Calculated properties

When HfZrGe2O8 (space group I-4) (+3% biaxial strain in the (100) plane, other dimensions held) is calculated with HSE06@PBE, the computed band gap is 5.44 eV.
When the strontium lead tin oxide SrPbSn2O6 (space group P4/mmm) is calculated with r2SCAN, the computed band gap is 1.66 eV.
We ran PBE on the cadmium magnesium selenide CdMgSe2 (space group P3m1) and found that its computed band gap is 1.39 eV.
As measured, Si (diamond structure, Fd-3m) at ambient pressure has a band gap of 1.11 eV. When Si (space group C2/m) (external pressure of 10 GPa) is calculated with LDA, the computed band gap is 0.00 eV.
We ran PBE0@PBE on Pt3Ta2Se8 (space group Pbam) (-1% biaxial strain in the (001) plane) and found that its computed band gap is 1.92 eV.
Experimentally, ZnIn2Se4 (defect chalcopyrite, I-4) has a band gap of 1.82 eV (298 K). We ran PBEsol on the zinc indium selenide ZnIn2Se4 (space group Aem2) and found that its computed band gap is 0.86 eV.
When intermetallic YHf2Zr (space group P-6m2) (external pressure of 1 GPa) is calculated with PBE, the computed band gap is 0.00 eV.
When TiSiC2 (space group P3m1) (-3% uniaxial strain along [0001], other dimensions held) is calculated with r2SCAN, the computed band gap is 1.50 eV.